Calculated properties

an As dangling bond bonded to three Ga in the HfO2/GaAs(110) interfacial region (1.2 Å into the GaAs from interface 2, the lower (110) face of GaAs against HfO2, total charge 0, reaction: As• + HCl → As-Cl + H) was studied in HSE06 (remark: one path at one site in one model; not checked against measurements), where its reaction energy at infinite separation of reactants and products equals 2.26 eV. a C dangling bond on a hollow-site C adatom back-bonded to three Si, near the interface of SiO2 with the polar (0001) and (000-1) faces of 4H-SiC (model 4) (0.5 Å into the amorphous SiO2 from interface 1, the Si face, (0001), of 4H-SiC against SiO2, total charge 0, reaction: C• + H2 → C-H + H) was studied in RPBE (remark: one path at one site in one model; the same calculation in HSE06 missed its lab check), where its reaction energy at infinite separation of reactants and products equals 0.14 eV. Within HISS, an As DB (AsGaIn back-bonded) near Al2O3/In0.5Ga0.5As(001) with As termination (1.4 Å into the In0.5Ga0.5As from interface 2, the lower As-terminated (001) face of In0.5Ga0.5As against Al2O3, total charge 0, reaction: As• + HCl → As-Cl + H) (remark: one path at one site in one model; the dangling bond's spin starts on another atom; not checked against measurements) is found to have a reaction energy at infinite separation of reactants and products of 1.93 eV. Within HISS, three-coordinated Si defect (2 × Si, 1 × O neighbors) near the interface of Si(001) with HfSiO4 (0.6 Å into the Si from interface 2, the lower (001) face of Si against HfSiO4, total charge 0, reaction: Si• + HCl → Si-Cl + H) (remark: one path at one site in one model; an end point may not be fully relaxed; not checked against measurements) is found to have a reaction energy at infinite separation of reactants and products of 0.80 eV. Within LC-ωPBE, a near-interface dangling-bond defect on a Si atom bonded to three O atoms, in SiO2 on (001) silicon (model 2) (2.6 Å into the amorphous SiO2 from interface 1, total charge 0, reaction: Si• + HCl → Si-Cl + H) (remark: one path at one site in one model; the dangling bond's spin starts on another atom; not checked against measurements) is found to have a reaction energy at infinite separation of reactants and products of -0.14 eV.